Computed values

## wurtzite ZnO with In on 12.5% of the cation sites and compensating vacancies on 6.25% of the cation sites, stress-free, one quasi-random Zn39In6O48 cell, single domain
hybrid DFT (HSE06) results
remark: not checked against measurements
piezoelectric tensor element e33: 1.33 C m⁻²
piezoelectric tensor element e31: -0.39 C m⁻²
piezoelectric tensor element e15: -0.33 C m⁻²
e31,f: -1.09 C m⁻²

## wurtzite Al0.67Sc0.33N with Ca on 8.33% of the cation sites and O on 8.33% of the anion sites, stress-free, one quasi-random Al28Sc16Ca4N44O4 cell, single domain
DFT (r2SCAN) results
remark: not checked against measurements
piezoelectric tensor element e33: 2.31 C m⁻²
piezoelectric tensor element e31: -0.69 C m⁻²
piezoelectric tensor element e15: -0.30 C m⁻²
e31,f: -2.14 C m⁻²